First-principles data

* orthorhombic palladium monosilicide(010) slab, 10.4 Å slab: PET-OMAD-S (machine-learned potential) E<sub>surf</sub> 1.51 J/m^2
* D022 VNi3 (space group I4/mmm), (100) surface, 7.0 Å film: PET-OMat-S (machine-learned potential) E<sub>surf</sub> 2.69 J/m^2
* TaNbAsP (space group Imm2), (100) surface, 5.0 Å film: PET-OMAD-S (machine-learned potential) E<sub>surf</sub> 2.59 J/m^2
* SrCo2As2 (space group I4/mmm), (101) surface, 11.1 Å film: GGA-PBEsol E<sub>surf</sub> 1.09 J/m^2
* SnGe(100) slab (space group C2/m), 10.7 Å slab: r2SCAN+rVV10 (remark: doubtful: it includes the strain energy of another functional's geometry) E<sub>surf</sub> 0.63 J/m^2
* CoRhAl<sub>2</sub>(110) slab (space group P4/mmm), 6.2 Å slab: optB88-vdW (remark: doubtful: it includes the strain energy of another functional's geometry) E<sub>surf</sub> 2.17 J/m^2
* GaAlP2 (space group R3m), (11-20) surface, 5.8 Å film: GGA-PBEsol (remark: doubtful: it includes the strain energy of another functional's geometry) E<sub>surf</sub> 0.99 J/m^2
* Ga<sub>2</sub>NP(11-20) slab (space group P3m1), 7.1 Å slab: PET-OMat-S (machine-learned potential) E<sub>surf</sub> 0.33 J/m^2
* beta-Ga2Se3 (space group Cc), (010) surface, 17.5 Å film: SevenNet-0 (machine-learned potential) E<sub>surf</sub> 0.22 J/m^2
* Ga<sub>2</sub>AlP<sub>2</sub>Sb(11-20) slab (space group P3m1), 4.1 Å slab: PET-MAD-S 1.6+D3(BJ) (machine-learned potential) E<sub>surf</sub> 0.66 J/m^2
* CaBe<sub>2</sub>As<sub>2</sub>(11-20) slab (space group P-3m1), 11.4 Å slab: PET-OMat-S+D3(BJ) (machine-learned potential) E<sub>surf</sub> 1.00 J/m^2
* bridgmanite (magnesium metasilicate) (space group Pnma), (001) surface plane, 9.5 Å slab: GGA-PBEsol (remark: doubtful: it includes the strain energy of another functional's geometry) E<sub>surf</sub> 1.65 J/m^2